Calculated properties

r2SCAN gives SrCaGe (#129) a lattice constant a of 4.955 Å, a lattice constant c of 7.720 Å, a density of 3.509 g/cm³, a mean distance to the nearest neighbour of 3.069 Å and a shortest distance between two atoms of 3.036 Å. r2SCAN gives Mn2Rh6B (Fm-3m) a lattice constant a of 7.838 Å, a density of 10.18 g/cm³, a mean distance to the nearest neighbour of 2.196 Å and a shortest distance between two atoms of 2.031 Å. r2SCAN gives As substituting for O (5-fold site) in CaGeO3 perovskite (Pnma) (1 in 24) a lattice constant a of 5.407 Å, a lattice constant b of 7.575 Å, a lattice constant c of 5.366 Å, a mean distance from the doped site to its 2 nearest neighbours of 2.261 Å and a change in volume per atom of 6.107 %. r2SCAN gives Zn substituting for Ga in Ga4P3As (I-42m) (25% Zn) a lattice constant a of 5.458 Å, a lattice constant c of 11.10 Å, a mean distance from the doped site to its 4 nearest neighbours of 2.373 Å and a change in volume per atom of -0.778 %. r2SCAN predicts that aluminum at the silicon position (site 2 of 3) in SrSi6 (#63) (on 1 of 36 sublattice sites) has a lattice constant a of 4.458 Å, a lattice constant b of 10.32 Å, a lattice constant c of 11.82 Å, a mean distance from the doped site to its 4 nearest neighbours of 2.472 Å and a change in volume per atom of 0.762 %. rVV10 predicts that tantalum at the vanadium position (site 1 of 2) in ordered WVS3.5Se0.5 (#1) (on 1 of 4 sublattice sites) has a lattice constant a of 3.255 Å, a lattice constant b of 5.634 Å, a lattice constant c of 12.80 Å, a mean distance from the doped site to its 6 nearest neighbours of 2.460 Å and a change in volume per atom of 1.733 %. r2SCAN predicts that Sn substituting for Pd in PdBiSe (P213) (1 in 8) has a lattice constant a of 6.577 Å, a mean distance from the doped site to its 6 nearest neighbours of 2.906 Å and a change in volume per atom of 3.729 %. r2SCAN predicts that TiMoN (P4/nmm) has a lattice constant a of 3.059 Å and a lattice constant c of 7.595 Å.